Crystal & Symmetry & Functional & Result \\
\hline
Cs$_2$K$_4$Be$_2$O$_5$ & C2/m & HSE & calculated least direct gap 4.16 eV; calculated band gap with spin-orbit coupling 4.15 eV \\
Y$_2$Co$_3$Al & P6$_3$/mmc & r²SCAN & mean spins with what they induce (Co) 1.31 μB \\
HfTi$_2$Ni$_2$Pd$_2$As$_4$ & Pm & r²SCAN & energy of formation -0.75 eV/atom \\
CsTlHgSe$_2$ & P2/c & r²SCAN+rVV10 & mean Bader charge (Cs) 0.80 e; mean Bader charge (Tl) 0.41 e; mean Bader charge (Hg) 0.29 e; mean Bader charge (Se) -0.75 e \\
LaAl3H12 & R-3m & r²SCAN & electrons per atom (filled shells, H 1s) 1.2; band centre from the valence band top (filled shells, H 1s) -2.55 eV \\
Nd$_2$Ti$_3$O$_8$Cl$_2$ & Pbcn & r²SCAN shifted to the HSE06 gap & refractive index at long wavelengths 2.07; electronic permittivity 4.30; refractive index at 589 nm 2.12; birefringence at long wavelengths 0.030; birefringence at 589 nm 0.037; Abbe number 30 \\
KUO3 & Pm-3m & r²SCAN+U & electrons per atom (filled shells, O 2p) 4.7; band centre from the valence band top (filled shells, O 2p) -2.77 eV \\
Y5In2Bi & I4/mcm & r²SCAN & quadrupole coupling size (Bi) 23.2 MHz; highest NQR line (Bi) 3.87 MHz \\
Sc$_3$Zr$_2$Cu$_3$ & Immm & r²SCAN & absorption of a small sphere in water (400 to 700 nm) 20 μm²/μm³; absorption of a small sphere in water (700 to 1350 nm) 6.1 μm²/μm³ \\
La2Rh5P2 & P4/mmm & r²SCAN & states at the Fermi level per eV per atom of its element (La 5d) 0.19; states at the Fermi level per eV per atom of its element (La 4f) 0.029; states at the Fermi level per eV per atom of its element (Rh 4d) 0.21; states at the Fermi level per eV per atom of its element (P 3p) 0.14 \\
CaCuSbSe3 & P21/m, no. 11 & HSE & calculated least direct gap 1.45 eV; calculated band gap with spin-orbit coupling 1.30 eV; calculated least direct gap with spin-orbit coupling 1.33 eV \\
C$_{16}$H$_{18}$CdN$_{12}$O$_2$S$_2$ & P-1 & r²SCAN+rVV10 & field gradient Vzz (Cd) -7.49 ×10²¹ V/m²; field gradient's asymmetry (Cd) 0.95; field gradient Vzz (O) -14.8 ×10²¹ V/m²; field gradient's asymmetry (O) 0.72; quadrupole coupling size (O) 9.18 MHz; highest NQR line (O) 2.54 MHz \\
La$_4$Sn$_2$Si & C2/m & r²SCAN & mean Bader basin volume (La) 27.2 Å³; mean Bader basin volume (Sn) 41.1 Å³; mean Bader basin volume (Si) 35.0 Å³ \\
UOAt & P4/nmm & r²SCAN+rVV10 & site moments (U) 2.36 μB \\
Gd2WO6 & P2/c & r²SCAN shifted to the HSE06 gap & onset of direct absorption at 1 per μm 4.89 eV; calculated onset above band gap 0.15 eV; onset of direct absorption at 10 per μm 5.11 eV; direct absorption at 589 nm 0.00 per μm; efficiency of an ideal solar cell 0.5 μm thick by direct absorption 0.0 % \\
La$_2$Ni$_4$IrSb$_3$ & P-4m2 & r²SCAN & plasma frequency 2.55 eV; rms Fermi velocity 2.54 ×10⁵ m/s; resistivity times mean free path 21.5 ×10⁻¹⁶ Ω m²; lowest plasma frequency 1.15 eV; highest plasma frequency 3.02 eV; resistivity times mean free path along best axis 15.8 ×10⁻¹⁶ Ω m² \\
Pd$_3$ZnAl$_2$ & P4/mmm & r²SCAN & elastic constant (C11) 196 GPa; elastic constant (C12) 152 GPa; elastic constant (C13) 152 GPa; elastic constant (C33) 185 GPa; elastic constant (C44) 88.6 GPa; elastic constant (C66) 86.1 GPa \\
Li$_3$TmSc$_2$Se$_6$ & C2/m & r²SCAN shifted to the HSE06 gap & refractive index at long wavelengths 2.56; electronic permittivity 6.55; refractive index at 589 nm 2.78; birefringence at long wavelengths 0.153; birefringence at 589 nm 0.235; onset of direct absorption at 1 per μm 3.04 eV \\
CrPO4 & P-1 & r²SCAN+U & nearest neighbours (P–O) 1.49 Å; nearest neighbours (Cr–O) 1.89 Å \\
RbTl$_2$NpF$_8$ & I-4m2 & HSE & calculated band gap 2.26 eV \\
CsCl-type PuRu & - & r²SCAN & site moments (Pu) 4.66 μB; site moments (Ru) -0.89 μB \\
Rb$_3$Cu$_2$F$_6$ & I4/mmm & r²SCAN+U & plasma frequency 1.36 eV; rms Fermi velocity 2.65 ×10⁵ m/s; resistivity times mean free path 70.9 ×10⁻¹⁶ Ω m²; lowest plasma frequency 0.00 eV; highest plasma frequency 1.67 eV; resistivity times mean free path along best axis 47.2 ×10⁻¹⁶ Ω m² \\
RbZn$_2$(BO$_3$)Br$_2$ & R32 & r²SCAN & quadrupole coupling size (Br) 155 MHz; highest NQR line (Br) 77.7 MHz \\
Mn$_3$Cr$_2$Si$_3$O$_{12}$ & Ia-3d & r²SCAN+U & shear modulus 78.3 GPa; Young's modulus 204 GPa; Poisson ratio 0.30; density 4.43 g/cm³; hydrostatic bulk modulus 169 GPa; universal anisotropy index 0.10 \\